First-principles data

At the DFT (r2SCAN) level, a Ga atom (bonded to 5 O; 2.82 Å from the defect) at an O vacancy with one H 2.9 Å away (charge -1; as H on metal; the missing O was bonded to 1 In and 2 Ga; the metals nearest to the vacant site are Ga at 1.4 Å, Ga at 1.6 Å, In at 2.2 Å, Ga at 2.8 Å and Ga at 3.5 Å) in amorphous In-Ga-Zn oxide (In:Ga:Zn = 2:3:1) (remark: such values missed their lab check; a learned potential made the glass; metals trap two of the electrons, and in HSE06 such forms are almost never as stable as charge +1) shows a nuclear quadrupole coupling constant C_Q of ⁷¹Ga of -16.1 MHz and an electric field gradient asymmetry parameter of 0.60. At the r2SCAN ΔSCF on r2SCAN+rVV10 geometries level, an O atom (in C4H13N2O3Si; bonded to H and O; accepting an H bond from O, donating an H bond to O) of the adsorbed product of the step O-SiH(NMe2)2* + O3 → O-Si(NMe2)2(OOOH)* (earlier: SiH(NMe2)3 binds at O-H and loses NMe2 as HNMe2) on (101)-oriented α-cristobalite SiO2 with a single-silanol surface concentration of 4.9 × 10¹⁴ cm⁻² (coverage 0.61 per nm²) (remark: its lab check passed, but had no case like this; the product may have lower forms; less sure, as electrons probably drifted into a level that the hole pulls down) shows an O 1s binding energy (referenced to the vacuum level of the adsorbate-free surface, calibrated to one measured line) of 539.79 eV, an O 1s relative binding energy (substrate line set to zero) of 1.82 eV and a final-state relaxation term in BE(O 1s) − BE(substrate O 1s) of -0.20 eV. According to HSE06 ΔSCF on r2SCAN+rVV10 geometries, an F atom (bonded to 2 Hf of the surface; one of 3 alike) of reacted NF3 (split into N (on O) and 3 × F (on Hf)) on clean monoclinic HfO2(001) surface (coverage 0.95 per nm²) (remark: its lab check passed, but had no case like this; the surface is metastable, as it has a lower form; other products may be lower) has a F 1s binding energy (referenced to the vacuum level of the adsorbate-free surface, calibrated to one measured line) of 690.50 eV. According to HSE06 (partly with r2SCAN force constants) + T-matrix and Boltzmann transport, interstitial iron (Fe_i) in monoclinic O2Zr (charge +3, 3 unpaired electrons, no free-carrier scattering, averaged over directions) (remark: the same calculation in r2SCAN missed its lab check on dopants that give free carriers; the defect's scattering is probably a little low; leaves out scattering by the defect's spin or reorientation; the host's anharmonic force constants fit less well than usual) has a defect concentration at which κ_latt(300 K) is 10% below its defect-free value of 4.7e+19 cm^-3 and a defect concentration at which κ_latt(300 K) is 50% below its defect-free value of 7.5e+20 cm^-3.